DFT results

Within PBEsol, V_Co^0 (site 2 of 4) in Co4 Ir2 Ta1 Ti1 (Pmm2, orthorhombic) (32-site supercell, all Δμ = 0 relative to the elemental phases) is found to have a formation enthalpy of 2.41 eV.

Within HSE06, Y_Al^0 in Al3 Ge2 Mn1 Y3 (P-62m, hexagonal) (27-site supercell, all Δμ = 0 relative to the elemental phases) (remark: not the ground state; doubtful: it includes the strain energy of another functional's geometry) is found to have a formation enthalpy of 1.55 eV.

Within HSE06, a neutral Se-on-Si antisite in KLaSiSe4 (P21) (28-atom cell, from the pure elements) is found to have a formation enthalpy of 3.64 eV.

Te_Ge^0 in Ca2 Ge1 Sn1 Te4 (P2/m, monoclinic) (32-site supercell, all Δμ = 0 relative to the elemental phases) was studied in r2SCAN+rVV10, where its formation enthalpy equals 1.47 eV.

Al_i^0 in Al2 Au3 Ga1 (P2_1/m, monoclinic) (24-site supercell, all Δμ = 0 relative to the elemental phases) was studied in rMS-RPBEl (remark: doubtful: it includes the strain energy of another functional's geometry), where its formation enthalpy equals 1.22 eV.

Within HSE06, In_Ga^0 in ordered In0.75Ga0.25P (Pmm2, orthorhombic) (32-site supercell, all Δμ = 0 relative to the elemental phases) (remark: doubtful: it includes the strain energy of another functional's geometry) is found to have a formation enthalpy of 0.28 eV.

V_Nb^0 (12-fold site) in As2 Fe1 Nb6 (P31m, trigonal) (27-site supercell, all Δμ = 0 relative to the elemental phases) was studied in AM05 (remark: doubtful: it includes the strain energy of another functional's geometry), where its formation enthalpy equals 2.61 eV.

Within PBEsol, a neutral N interstitial in NbCo9Al2 (P4/mmm) (48-atom cell, from the pure elements) is found to have a formation enthalpy of -1.54 eV.